Calculated properties

Within r2SCAN+rVV10, dicobalt boride (101) on a silicon (110) substrate (remark: this method failed a lab check: work of separation) is found to have an ideal work of separation of 3.76 J/m2.
YGa$_{2}$ (11$\bar{2}$0) on a CaIn$_{2}$P$_{2}$ (0001) substrate was studied in r2SCAN+rVV10 (remark: this method failed a lab check: work of separation), where its ideal work of separation equals 2.19 J/m2.
copper gallium diselenide (101) on a rhombohedral molybdenum disulfide (0001) substrate was studied in r2SCAN+rVV10, where its ideal work of separation equals 0.26 J/m2, its shortest nearest-neighbor distance across the interface equals 2.27 angstrom and its interface dipole barrier equals 0.26 eV.
Within r2SCAN+rVV10, the potassium bromide (001) (rock salt type)–silver (001) interface (remark: this method failed a lab check: a work of adhesion's change between two substrates) is found to have an ideal work of separation of 0.39 J/m2, a min(W$_{sep}$, 2γ_metal) of 0.39 J/m2 and a θ$_{c}$ of 135 degrees.
Within r2SCAN+rVV10, Cmcm Gd3NbO7(010) on Fd-3m Gd2Ti2O7(100) is found to have an ideal work of separation of 2.47 J/m2, a shortest nearest-neighbor distance across the interface of 1.87 angstrom and an interface dipole barrier of 0.34 eV.
Within r2SCAN+rVV10, P-62m CaAgP(10-10) on P21/c CaTiSiO5(100) is found to have an ideal work of separation of 0.96 J/m2, a shortest nearest-neighbor distance across the interface of 2.29 angstrom and an interface dipole barrier of -0.59 eV.
Within r2SCAN+rVV10, palladium(II) selenide (001) on a calcium hydride bromide (001) substrate is found to have an ideal work of separation of 0.36 J/m2, a shortest nearest-neighbor distance across the interface of 2.68 angstrom and an interface dipole barrier of 0.60 eV.
LaCu$_{2}$ (0001) on a silver aluminum telluride (101) substrate was studied in r2SCAN+rVV10 (remark: this method failed a lab check: work of separation), where its ideal work of separation equals 1.40 J/m2.